{"formula": "Cu₂ThO₄", "sg": "I4₁/a, tetragonal", "xc": "r2SCAN+U", "remark": "not an altermagnet", "transport spin polarization for the optimal current direction [%]": 0.00, "maximal altermagnetic spin-splitting energy [eV]": 0.00, "average altermagnetic spin splitting [eV]": 0.000}
{"formula": "Ag₂IrWO₆", "sg": "P2/m, monoclinic", "xc": "DFT (r2SCAN)", "remark": "the magnetic order is undecided", "maximum on-site magnetic moment [Bohr magnetons]": 0.19, "J_s [T]": 0.02, "abs((N_↑ − N_↓)/(N_↑ + N_↓)) at E_F [%]": 33, "FM stabilisation energy against the most favourable competing order [meV per magnetic atom]": -2}
{"formula": "Mn₇W₂N₉", "sg": "C2, monoclinic", "xc": "DFT (r2SCAN)", "ρ [g/cm^3]": 6.61, "formation energy ΔE_cp relative to the most competing phases [meV/atom]": 2, "E_coh [eV/atom]": 5.14, "total density of states (TDOS) at E_F [per eV per atom]": 0.18}
{"formula": "MgZr(SO₄)₃", "sg": "R3c, rhombohedral", "xc": "DFT (r2SCAN)", "enthalpy of formation [eV/atom]": -2.10}
{"formula": "PdAs₂S₄", "sg": "P3, trigonal", "xc": "r2SCAN+rVV10", "enthalpy of formation [eV/atom]": -0.18}
{"formula": "Ni2Sb2Te5", "sg": "P1", "xc": "r2SCAN+rVV10", "total magnetic moment per atom [Bohr magnetons per atom]": 0.00}
{"formula": "FeCN₃H₆Se₂", "sg": "P1̄, triclinic", "xc": "r2SCAN+rVV10", "maximum on-site magnetic moment [Bohr magnetons]": 3.35, "J_s [T]": 0.00, "FM stabilisation energy against the most favourable competing order [meV per magnetic atom]": -546}
{"formula": "YIn₂N₃", "sg": "P3m1, trigonal", "xc": "DFT (r2SCAN)", "mean atomic volume [Å³/atom]": 15.3}
{"formula": "Bi₂MnSnS₆", "sg": "Pnnm, orthorhombic", "xc": "r2SCAN+rVV10", "ρ [g/cm^3]": 5.86, "formation energy ΔE_cp relative to the most competing phases [meV/atom]": 65, "E_coh [eV/atom]": 3.59, "total density of states (TDOS) at E_F [per eV per atom]": 0.11}
{"formula": "CoPtGa₂O₆", "sg": "Ibca, orthorhombic", "xc": "r2SCAN+U", "mean atomic volume [Å³/atom]": 10.4}
{"formula": "BiCoMn₂O₆", "sg": "P3̄m1, trigonal", "xc": "r2SCAN+U+rVV10", "mean atomic volume [Å³/atom]": 11.8}
{"formula": "Sr2Fe3O6Te", "sg": "I4/mmm", "xc": "DFT (r2SCAN)", "mean atomic volume [Å³/atom]": 19.7}
{"formula": "lanthanum disulfide (LaS₂)", "sg": "P4/nmm, tetragonal", "case": "spin polarization neglected", "experiment": "LaS2 (phase not stated): formation enthalpy -156.7 kcal/mol (298 K)", "xc": "r2SCAN+rVV10", "enthalpy of formation [eV/atom]": -2.08}
{"formula": "AlWO₄ (111̄)", "sg": "C2/m, monoclinic", "xc": "DFT (r2SCAN)", "surface energy σ [J m⁻²]": 1.65}
{"formula": "alpha-manganese bismuth", "xc": "r2SCAN with spin-orbit coupling, self-consistent", "K (self-consistent r2SCAN+SOC) [MJ/m³]": 1.10, "self-consistent r2SCAN magnetic anisotropy energy per magnetic atom [meV]": 0.335}
{"formula": "Rb₂PbSn (101̄)", "sg": "C2/c, monoclinic", "xc": "r2SCAN+rVV10", "surface energy σ [J m⁻²]": 0.30}